Within LAK, CaAgBi in P63/mmc (r2SCAN structure) (remark: without dispersion, so weakly bound layers or chains may lie too far apart; its Fermi surface is small, so slight doping could change this greatly) is found to have a ballistic conductance per unit area across the (0001) plane of 0.00805 ×10¹⁵ S/m², a ballistic conductance per unit area across the (10-10) plane of 0.0154 ×10¹⁵ S/m², a ballistic conductance per unit area across the (11-20) plane of 0.0157 ×10¹⁵ S/m² and a ballistic conductance per unit area across the (10-11) plane of 0.0142 ×10¹⁵ S/m².

Within HSE06, V_O plus 2 N replacing 2 neighboring O, near the a-Al2O3/a-InGaZnO4 heterointerface (1.5 Å into the amorphous InGaZnO4 from interface 1) (remark: one site in one model; a nearby site is lower; a lower state of another sort isn't counted; a lower structure may be missing; not checked against measurements) is found to have a passivation energy E_pass with N2 and O2 molecules as atom reservoirs, negative for exothermic, at mid-gap E_F of amorphous InGaZnO4 of 7.53 eV.

Hf(MeCp)2Me(OMe) adsorbed on Si(100)-(2×1), with one H on each dimer atom (coverage 0.42 per nm², intact) was studied in r2SCAN+rVV10 (remark: not checked against measurements), where its E_ad (negative values indicate attraction to the surface) equals -0.63 eV.

Within r²SCAN, an O atom (bonded to 3 In and 1 Ga at 1.86 to 2.31 Å) in a-InGaZnO4 (cooling rate 3 K/ps) (defect-free, quenched sample 1) (remark: such values missed their lab check; a learned potential made the glass) is found to have a ¹⁷O quadrupolar coupling constant C_Q of -1.88 MHz and a quadrupolar asymmetry of 0.55.

Within B2GP-PLYP-D3(BJ)//ωB97X-D3(BJ), dissociative electron attachment to gas-phase CoCl2(AsH3) producing CoCl2⁻ and AsH3 (remark: not checked against measurements; spin-contaminated) is found to have a thermochemical threshold at 0 K of -2.13 eV.

Within harmonic transition-state theory on RPBE//rev-vdW-DF2, the loss of one H atom from adsorbed CH3NC(CH3)NCH to the Co/Si-terminated CoSi(100) surface, leaving CH3NC(CH3)NC* and H* (remark: the saddle has no imaginary mode on a rigid slab; a much lower path may exist) is found to have a decadic logarithm of the forward rate coefficient in s⁻¹ at 200 °C of 1.8, a decadic logarithm of the forward rate coefficient in s⁻¹ at 300 °C of 3.7, a decadic logarithm of the forward rate coefficient in s⁻¹ at 400 °C of 5.1 and a log10 of the backward rate constant in site⁻¹ s⁻¹ at 300 °C and unit coverages of 6.7.

solid Al(hfac)3 (molecular crystal, space group P21/c, 4 formula units per primitive cell, hypothetical packing copied from the Cr analogue) was studied in rev-vdW-DF2, where its calculated density equals 2.020 g/cm3, its unique-axis cell parameter equals 12.875 Å and its lowest zone-center optical phonon frequency equals 12 cm⁻¹.

Within r2SCAN+rVV10, the reaction Hf(OiPr)4 → C12H27HfO4* + H* (by C-H scission; Hf(OiPr)4 = tetraisopropoxohafnium) at a full inhibitor layer of acetylacetone (enol) (bound by Hacac → C5H7O2* + ½ H2; 2.7 per nm²) on clean Cu(111) surface (1.48 nm² cell) (remark: an unconfirmed saddle; the inhibitors move aside, over an unknown barrier) is found to have a TS bond length of the reacting C–H pair of 1.74 Å, a TS bond length of the reacting H–Cu pair of 1.75 Å and a TS bond length of the reacting C–Cu pair of 4.53 Å.

Within B2GP-PLYP-D3(BJ)//ωB97X-D3(BJ), the gas-phase dissociation SiMe2(NHtBu) → SiMe2 + NHtBu (remark: not checked against measurements) is found to have a bond dissociation energy (BDE) at 0 K of 3.24 eV.

Within HSE06-D3//r2SCAN+rVV10, dicobalt hexacarbonyl tert-butylacetylene adsorbed on β-Si3N4(0001) with 6.0 OH and 6.0 NH per nm² (coverage 0.67 per nm², intact) (remark: not checked against measurements; the surface is metastable, as it has a lower form) is found to have an E_ad (negative values indicate attraction to the surface) of -0.88 eV.

Within ωB97M-V//ωB97X-D3(BJ), the dissociation of SbF2Br⁻ into SbF2⁻ and Br in the gas phase (remark: not checked against measurements) is found to have a ΔE_diss(0 K) of 3.09 eV.

Within r2SCAN + transition-state theory with r2SCAN vibrations, Pt2Si in I4/mmm (0.2 at.% excess Si) (remark: this method missed its lab check on diffusion in compounds; a lower path may exist) is found to have an activation energy for net-transport (non-tracer) diffusion of Si in the basal plane at 300 °C of 0.74 eV, a common logarithm of the basal-plane net-transport diffusivity (not the tracer value) of silicon in cm²/s at 100 °C of -16.2, a common logarithm of the basal-plane net-transport diffusivity (not the tracer value) of silicon in cm²/s at 300 °C of -12.6, a common logarithm of the basal-plane net-transport diffusivity (not the tracer value) of silicon in cm²/s at 400 °C of -11.7, a frequency factor D_0 for net silicon transport perpendicular to the c axis (not tracer diffusion) of 7e-07 cm²/s and an activation volume of the non-tracer, net-transport diffusivity of Si within the ab plane of 0.43 atomic volumes.

Within r2SCAN+rVV10, HNCO adsorbed on α-cristobalite SiO2(101) with 4.9 single silanols per nm² (coverage 0.61 per nm², intact) (remark: at best metastable, as a reacted form is lower in r2SCAN+rVV10) is found to have a sum of the net atomic Bader charges over the adsorbate of -0.01 e and a shift in the local vacuum level above the surface upon adsorption of 0.05 eV.

the Ru/o-Hf0.5Zr0.5O2/Ru stack in short circuit ((111)-oriented Pca2_1 film, (0001)-oriented metal) (6 cation planes thick, ordered alloy, hcp Ru strained to fit the film, abrupt single-domain model, polarization counted from cubic fluorite, polarized from bottom to top, with one added O atom just above cation plane 5 from the bottom (by its place in the cubic fluorite), one per 45 Å², neutral cell) was studied in PBEsol on r2SCAN+rVV10 geometries (remark: not checked against measurements), where its formation energy of the added O (relative to O2 at 0 K, uncorrected) equals 1.14 eV.

Within r2SCAN+rVV10, the polar Pca2₁ phase of ZrO2 with 6.25 cat.% Gd and compensating vacancies on 1.56% of O sites ((001) film at 0% biaxial strain, one quasi-random Zr30Gd2O63 cell) (remark: not checked against measurements) is found to have an a of 5.277 Å, a cell parameter b of 5.088 Å and a lattice constant c of 5.126 Å.

Within rev-vdW-DF2, the reaction Ta(N(CH3)2)3* → Ta(N(CH3)2)2* + N(CH3)2* on Si-terminated TaSi2(10-12) (remark: the barrier may be too low, as DFT didn't follow the whole path) is found to have a Ta-N bond length in the transition state (breaking bond) of 4.01 Å, an abs(ν_imag) at the TS, rigid slab of 61 cm⁻¹, a transition-state net Bader charge of the adsorbate of -0.46 e and an E_ZPE(TS) − E_ZPE(IS) of -0.05 eV.

Within RPBE, a single Ni_ad on clean NiSi(010) (standard Pnma setting, b shorter than a and c) (remark: the same calculation in r2SCAN+rVV10 missed its lab check on metal adatoms; the thin slab distorts; the surface is metastable, as it has a lower form) is found to have an adsorption energy relative to the free atom (negative = bound) of -4.715 eV.

A surface Hf atom (bonded to 7 O; 1.8 Å below the adsorbate-free surface's top heavy atom) beside reacted CF3COOH (split into C2F3O2 (on Hf) and H (on O)) on hydroxylated monoclinic HfO2(-111), with 2.3 terminal OH and 2.3 bridging OH per nm² (coverage 0.76 per nm²) was studied in r2SCAN on r2SCAN+rVV10 geometries (remark: other products may be lower), where its ground-state q_Bader(Hf) equals 2.67 e and its final-state partial charge on Hf from Bader analysis, including the charge of the core hole equals 2.81 e.

Within r²SCAN, a copper antisite on the aluminum site (Cu_Al) in C16 Al2Cu (remark: not checked against measurements) is found to have a defect relaxation volume of -4.3 Å³, a strain derivative of the formation energy under tensile biaxial strain in the (001) plane of -2 meV/% and a dE_f/dε (uniaxial stress ∥ [100], tensile ε > 0) of -1 meV/%.

Within LAK with a full core hole on r2SCAN geometries, an O atom (neighbours Ga at 1.85 Å (which has 4 O), Zn at 1.95 Å (4 O), In at 2.09 Å (4 O); 3.35 Å from the defect) at an O vacancy (charge 0; the missing O was bonded to 1 In, 2 Ga and 1 Zn; nearest metals Ga at 1.6 Å, In at 1.6 Å, Zn at 1.9 Å, Ga at 3.2 Å and Ga at 3.2 Å) in amorphous In-Ga-Zn oxide (In:Ga:Zn = 1:2:1) (1 eV broadening, energy scale calibrated to ZnO's measured peak) (remark: such values missed their lab check; a learned potential made the glass; includes a lasting rearrangement of the glass) is found to have a X-ray absorption onset E_onset at the O K edge (0.25 Mb criterion) of 531.98 eV, a normalized first moment of the O K-edge XAS spectrum over 528–548 eV of 538.37 eV and an E_peak of the O K-edge absorption (single peak) of 536.2 eV.

A Hf atom (bonded to 5 O at 2.04 to 2.21 Å and 1 Si at 2.93 Å; 1.9 Å from the defect's centre; 2.5 Å into the amorphous HfO2 from the interface) at an O vacancy (charge 0; 0.9 Å into the amorphous HfO2 from the interface) in a stack of HfO2/Si(001) was studied in HSE06 (remark: one small model of the interface), where its IAO atomic charge of hafnium in the electronic ground state equals 1.49 e.

the fragmentation of gas-phase CoCl2(OH2)⁺ to H2O⁺ and neutral CoCl2 was studied in ωB97M-V//ωB97X-D3(BJ) (remark: not checked against measurements), where its ΔE_diss(0 K) equals 3.57 eV.

the reaction cyclo[C(CH3)(O)CHCHCHCH]* → (MeCp)* + O* on Ru(0001) was studied in r2SCAN+rVV10//rev-vdW-DF2 (remark: not checked against measurements), where its surface reaction energy ΔE, each adsorbate in its own cell equals -1.54 eV.

Within PBEsol, wurtzite AlN co-doped with Be (12.5% of cation sites) and Ti (12.5% of cation sites) (stress-free, one quasi-random Al36Be6Ti6N48 cell) (remark: the same calculation in HSE06 missed its lab check) is found to have a theoretical bandgap energy (counting any defect levels) of 1.74 eV.

Oxygen at an interstitial site (O_i) in NTa in P-62m (most stable site, O next to 4 Ta and 6 N) was studied in r²SCAN, where its partial charge on oxygen from Bader analysis equals -1.23 e and its Bader atomic volume of oxygen equals 7.7 Å³.

Within r2SCAN+rVV10, C2H2 on an initially clean (111) surface of CoSi2, topmost layers Si-Co-Si (coverage 0.91 per nm², intact) (remark: not checked against measurements) is found to have an E_ad (negative values indicate attraction to the surface) of -2.93 eV.

the reaction in which HOCl in water oxidizes the silicon–germanium bond of the SiGe model cluster Si(GeH3)(OH)2-GeH3 (3 further explicit waters, etchant at 1 mol/L, multistep oxidation) was studied in PBE0-D3(BJ)/SMD//B3LYP-D4 (remark: this method missed its lab check; ωB97M-V's barriers for Ge and SiGe are far above those from measured etch rates), where its free energy of activation ΔG_act (25 °C, max. rise from reactants or any prior minimum) equals 72.9 kJ mol⁻¹ and its base-10 logarithm of the per-bond Eyring rate in s⁻¹ at 25 °C and an etchant concentration of 1 mol L⁻¹ equals 0.0.

antipolar orthorhombic (Pbca) ZrO2 with Ca on 3.12% of the cation sites, compensating vacancies on 1.56% of the O sites and uncompensated vacancies on 1.56% of the O sites (stress-free, one quasi-random Zr31CaO62 cell) was studied in HSE06 on r2SCAN+rVV10 geometries (remark: not checked against measurements), where its ΔE_HOMO relative to the polar Pca2_1 phase, aligned at the anions equals -0.05 eV and its conduction band edge relative to that of the polar Pca21 phase, with levels aligned at the anions equals -0.01 eV.

the Zr(OH)3-NHZr(OH)3 + H2O2 reaction (aq, Zr–N cleavage, O–O retained, cluster model of oxidized Zr nitride surface) (3 further explicit waters, etchant at 1 mol/L, a path on which the metal first binds the new group) was studied in PBE0-D3(BJ)/SMD//B3LYP-D4 (remark: this method missed its lab check; the change with temperature is unreliable; the metal has fewer neighbors than in many solids, so may react far more easily than its film; the metal may hold too few waters; ωB97M-V's barriers on metals are below measured ones; forms with a further bridge, which can be much lower, were left out), where its base-10 logarithm of the per-bond Eyring rate in s⁻¹ at 80 °C and an etchant concentration of 1 mol L⁻¹ equals 5.9.

the aqueous-phase conversion of [Zn(OH)3(H2O)]⁻ to [Zn(OH)4]²⁻ with release of H⁺ was studied in PBE0-D3(BJ)/SMD//B3LYP-D4 with no outer waters and a literature proton hydration energy (remark: the same calculation in ωB97M-V/SMD missed its lab check; the method's mean absolute error on like measurements is 4.1 log units), where its pKa (25 °C) equals 18.1.

Ge on Ga's site next to interstitial N in wurtzite GaN in P63mc (charge 0, atom: N with 1 N at 1.43 Å and 2 Ga at 1.84 Å, part of the defect) was studied in r2SCAN ΔSCF (remark: such values missed their lab check), where its N 1s core-level shift (CLS) referenced to the ideal bulk crystal equals -0.50 eV, its initial-state component of the nitrogen 1s XPS chemical shift, referenced to the defect-free host equals -0.81 eV and its final-state contribution to the N 1s core-level shift relative to the perfect crystal equals 0.31 eV.

Within DD-PBE0, F on O's site in amorphous In-Ga-Zn oxide (In:Ga:Zn = 2:2:1) (at an O site originally bonded to In at 2.05 Å, In at 2.07 Å, In at 2.14 Å) (remark: a learned potential made the glass; not checked against measurements; one site in one model; includes a lasting rearrangement of the glass) is found to have a (+1/-1) CTL below the CBM of -0.47 eV.